When a TiO$_2$/SnO$_2$ superlattice (rutile phase, (110) stacking) (alternating 1 and 3 cation layers, stress-free, space group Pm, axes of the ideal rutile cell with a ≤ b) is calculated with LDA (remark: not checked against measurements; undoped rutile TiO2 comes out much too soft), the average a-axis polar displacement of titanium atoms is 0.137 Å, the mean Ti polar displacement along the b axis is 0.137 Å, the average polar shift of Ti in the c direction is 0.073 Å and the ionic contribution to the polarization based on formal charges is 9.7 μC/cm². When the point defect Mg$_{\mathrm{Hf}}$ in ordered Hf$_{0.5}$Zr$_{0.5}$O$_2$ (space group No. 7) (total magnetic moment 0 μB for q = 0 and 1 μB for q = -1) is calculated with DD-r²SCAN (remark: the same atoms are lower as another defect; one charge is never the lowest (negative U)), the configuration coordinate displacement ΔQ for the 0/-1 transition is 5.58 amu^½ Å and the maximum atomic displacement between charge states 0 and -1 is 0.96 Å. We ran DD-r²SCAN on the F$_{\mathrm{O}}$–C$_{\mathrm{O}}$ center in HfO$_2$ (space group No. 29) (most stable geometry for each charge state) (remark: its two charges lie on unlike sites or axes; not checked against measurements) and found that its trap level E$_t$ − E$_v$ (+1/−1) is 3.30 eV, its dε(+1/-1)/dP, referenced to the VBM is 2 meV/GPa and its pressure coefficient of E$_C$ − ε(+1/-1) is 9 meV/GPa. When an O atom (bonded to 2 Ga and 1 Zn; 3.29 Å from the defect) at interstitial H (charge -1; as a hydroxyl; nearest metals Zn at 2.3 Å, Zn at 2.4 Å, Ga at 3.0 Å, In at 3.0 Å and Zn at 3.0 Å) in InGaZnO$_4$ (amorphous, low density, 5.53 g/cm³) is calculated with LAK on r²SCAN geometries (remark: such values missed their lab check; a learned potential made the glass; metals trap two of the electrons, and in HSE06 such forms are almost never as stable as charge +1; includes a lasting rearrangement of the glass), the ¹⁷O quadrupolar coupling constant C_Q is 5.31 MHz. We ran r²SCAN+rVV10 on the ligand transfer O* + Hacac → O-H* + acac*, which hands acac to a top Al atom (originally bonded to 3 O) on amorphous Al$_2$O$_3$ at zero adsorbate coverage (cell area 1.11 nm²) (remark: not checked against measurements; no saddle was found; one patch of a glass that a learned potential made; the barrier from the intact adsorbed state is unknown) and found that its forward activation energy, relative to the initial state (IS) is 0.00 eV. When the gas-phase reaction [BH2(vinyl)]2 → 2 BH2(vinyl) is calculated with ωB97M(2)//PBE0-D3(BJ) (remark: not checked against measurements), the dissociation enthalpy at 298 K is 120.0 kJ/mol. We ran optB88-vdW//r²SCAN+rVV10 on the reaction C4H10O3P* + H2O → BuPO3H2 + OH* at a full inhibitor layer of butylphosphonic acid (bound by BuPO3H2 → PC4H10O3* + ½ H2; 5.7 per nm²) on Ru (0001), bare (supercell area of 1.57 nm²) (remark: r2SCAN+rVV10 missed its lab check on layers' densities and losses; a higher saddle may lie on the way; a lower path may exist) and found that its apparent activation energy relative to the separated reactants is 1.19 eV. We ran harmonic transition-state theory on r²SCAN+rVV10//rev-vdW-DF2 on the reaction cyclo[C(C)CHCHCHCHCH]* → CHCHCHCHCHCC* on Mo(110) (remark: the same calculation in rev-vdW-DF2 missed its lab check on barriers) and found that its log10(k$_f$/s⁻¹) at 200 °C is 5.1, its log10(k$_f$/s⁻¹) at 300 °C is 6.5, its log10(k$_f$/s⁻¹) at 400 °C is 7.5 and its log10 of the reverse rate coefficient in s⁻¹ at 300 °C is 1.6. When an N atom (bonded to 2 C and Hf; one of 3 alike) of intact adsorbed Hf(NEtMe)4 on a-SiO$_2$ (4.1 OH/nm²) (coverage = 0.69/nm2) is calculated with r²SCAN on r²SCAN+rVV10 geometries (remark: one small patch, and a learned potential made the glass; the surface is metastable, as it has a lower form; at best metastable, as a reacted form is lower), the ground-state QTAIM charge of N is -1.27 e, the Bader charge of N with the core hole (hole charge included) is -1.20 e, the number of electrons gained by the adsorbate on core-hole formation from Bader analysis, which overestimates the charge transfer is 0.08 and the range of initial-state N 1s core-level shifts among like atoms (max − min) is 0.43 eV. We ran ωB97M-V//ωB97X-D3(BJ) on Si(OH)$_3$⁻(g) → Si(OH)$_2$(g) + OH⁻(g) (remark: not checked against measurements) and found that its D(0 K) is 2.95 eV. We ran transition-state theory on rev-vdW-DF2//r²SCAN+rVV10 on the reaction Mo(CO)6 → Mo(CO)5* + CO* (dissociative adsorption) on bare Al(111) facet (surface supercell of 1.10 nm²) (remark: r2SCAN+rVV10 missed its lab check on barriers) and found that its log rate (base 10, s⁻¹ per free site) with the gas at 1 Torr as the initial state, at 100 °C is -4.7, its log rate (base 10, s⁻¹ per free site) with the gas at 1 Torr as the initial state, at 200 °C is -3.6, its log rate (base 10, s⁻¹ per free site) with the gas at 1 Torr as the initial state, at 300 °C is -2.9, its log rate (base 10, s⁻¹ per free site) with the gas at 1 Torr as the initial state, at 400 °C is -2.3, its log10 of the rate constant in s⁻¹ from the adsorbed state at 100 °C is 3.3 and its log10 of the rate constant in s⁻¹ from the adsorbed state at 200 °C is 5.1. We ran ωB97X-D3(BJ) on gaseous CFCl⁺ (doublet, cation of: chlorofluoromethylene) and found that its harm. freq. (mode 1/3, ascending) is 481 cm⁻¹, its harm. freq. (mode 2/3, ascending) is 963 cm⁻¹ and its harm. freq. (mode 3/3, ascending) is 1558 cm⁻¹. We ran HSE06-D3(BJ)//r²SCAN+rVV10 on the reaction Mo(MeCp)(CO)2(NO) → Mo(MeCp)(CO)(NO)* + CO (Mo(MeCp)(CO)2(NO) = dicarbonyl(methylcyclopentadienyl)(nitrosyl)molybdenum) at a full inhibitor layer of acetylacetone (enol) (bound by Hacac + NH2* → C5H7O2* + NH3; 3.4 per nm²) on amorphous Si$_3$N$_4$ with surface densities of 4.3 NH$_2$ and 4.3 NH per nm² (supercell area of 1.16 nm²) (remark: not checked against measurements; from a constrained structure, not a true saddle; its edge-sharing tetrahedra may be unusually reactive; one patch of a glass that a learned potential made; the slab has a lower form) and found that its apparent activation energy relative to the separated reactants is 4.21 eV, its surface reaction barrier starting from the adsorbed state is 4.86 eV and its ΔE$_{TS}$ = E$_{TS}$(with inhibitor) − E$_{TS}$(without inhibitor), best site on each surface is 3.93 eV. When one impact of a neutral 48 eV Ar atom on (0001) plane of graphite (incident along the normal, aimed at a point 0.1 Å from the middle of the widest gap between the top atoms, on a line that passes 1.32 Å from C at the top and 1.36 Å from C at the top, slab at 0 K) is calculated with r²SCAN molecular dynamics (remark: not checked against measurements; one trajectory, not a mean), the number of target bonds broken and not re-formed is 0.00. We ran CCSD(T)//ωB97X-D3(BJ) on the gas-phase dissociative electron attachment e⁻ + InH(OtBu) → InH⁻ + OtBu (remark: not checked against measurements) and found that its 0 K thermochemical threshold energy is 1.68 eV. We ran transition-state theory on HSE06-D3(BJ)//r²SCAN+rVV10 with a ωB97M-V cluster correction on the reaction Si-H* + TaCl5 → Si-TaCl4* + HCl (ligand exchange on a hydrogen-ended surface) on Si(100)-(2×1):H (one H per dimer atom) (simulation cell of area 1.18 nm²) (remark: not checked against measurements) and found that its lg(r/s⁻¹) per vacant site for reaction from the gas phase at 100 °C and 1 Torr is -6.0, its lg(r/s⁻¹) per vacant site for reaction from the gas phase at 200 °C and 1 Torr is -4.5, its lg(r/s⁻¹) per vacant site for reaction from the gas phase at 300 °C and 1 Torr is -3.5, its lg(r/s⁻¹) per vacant site for reaction from the gas phase at 400 °C and 1 Torr is -2.8, its log10 of the rate constant (s⁻¹) for reaction from the adsorbed state at 100 °C is -5.7 and its log10 of the rate constant (s⁻¹) for reaction from the adsorbed state at 200 °C is -1.8. We ran r²SCAN with HSE06 band edges on the point defect Mo$_{\mathrm{i}}$ in B$_4$C (space group No. 8) (remark: a lower state may be missing; less sure for a partly filled d or f shell; a charge may not be stable; the host's gap may be too narrow) and found that its trap level E$_t$ − E$_v$ (+1/0) is 1.56 eV and its trap depth E$_c$ − E$_t$ (+1/0) is 2.24 eV. We ran HSE06 on the point defect Si$_{\mathrm{N}}$ in 2H-AlN (most stable geometry for each charge state) (remark: not checked against measurements) and found that its trap level E$_t$ − E$_v$ (+1/0) is 2.28 eV, its dε(+1/0)/dP, referenced to the VBM is 10 meV/GPa and its pressure coefficient of E$_C$ − ε(+1/0) is 34 meV/GPa. As measured, AlN (P63mc) has a defect level below the conduction band of 250 meV (for Si, donor ionization energy). We ran ωB97M-V/SMD//B3LYP-D4 on the rupture of the Si–N linkage of Si(NH$_2$)$_2$F-NHSiH$_3$, a molecular model of silicon nitride, by HF together with acetic acid in aqueous medium (3 more waters included explicitly, 1 mol dm⁻³ etchant with its components already associated, proceeds associatively) (remark: this method missed its lab check; in ωB97M-V/SMD it lies below a neighboring minimum, so is no barrier from that side) and found that its ΔG of TS1 for Si-F bond formation at 25 °C with respect to the separate reactants is 5.8 kJ/mol, its TS2 free energy referenced to the free reactants (H-transfer step, T = 25 °C) is -53.0 kJ/mol and its ΔG$_{TS4}$ relative to the sum of the isolated reactants (H transfer, T = 25 °C) is -84.8 kJ/mol. We ran r²SCAN+rVV10 on one Ag atom on free-standing monolayer 1H-MoS2 with O in place of one S of the upper face (where it lands from above, in a periodic sheet of 81 atoms) and found that its ε$_{HOMO}$ relative to E$_{vac}$ on the atom's side is -4.56 eV and its E$_{LUMO}$ vs. vacuum level on the side with the atom is -4.30 eV. When the reaction Al(C2H5)(Cp)* → Al(C2H5)* + (Cp)* on Al/Co-terminated CoAl(110) is calculated with rev-vdW-DF2 (remark: this method puts whole depositions too far uphill), the ΔE of reaction with adsorbates at infinite separation is 0.17 eV. We ran r2SCAN on Se solute atom at the [001] symmetric tilt Σ5 (310) grain boundary in face-centred cubic Cu (solute coverage of one atom per 0.81 nm²) (remark: this method missed its lab check) and found that its segregation energy at the most stable site, relative to a substitutional site in bulk Cu (negative = favorable segregation) is -0.92 eV. We ran PBE0-D3(BJ)//ωB97X-D3(BJ) on the gas-phase ion-pair formation e⁻ + Mo(C2Me2)(CO)4 → Mo(C2Me2)(CO)3⁻ + CO⁺ + e⁻ (C2Me2: 2-butyne) (remark: not checked against measurements) and found that its 0 K thermochemical threshold energy is 13.96 eV. We ran rev-vdW-DF2//r²SCAN+rVV10 on bis(ethylcyclopentadienyl)ruthenium adsorbed on a full inhibitor layer of aniline (bound by aniline + OH* → C6H6N* + H2O; 3.6 per nm²) on wurtzite CoO(0001) with 5.7 bridging OH per nm² (a model of cobalt's native oxide) (1.40 nm² cell) (remark: not checked against measurements; this method nearly closes the oxide's gap) and found that its adsorption energy of the intact molecule, negative when bound is -0.61 eV.